Simulation summary

bilayer GaSe-type In2SeTe, AbbA CbbC stacking, top layer flipped relative to the bottom one so that Se faces Se, top layer Se-In-In-Te from the bottom, anion positions in capital letters, lowest atomic plane first
functional: HSE06-D3(BJ) on r²SCAN+rVV10 geometries
remark: not checked against measurements; sensitive to the layer spacing, which this method didn't relax
stacking energy relative to AbbA BaaB: -18.18 meV per unit cell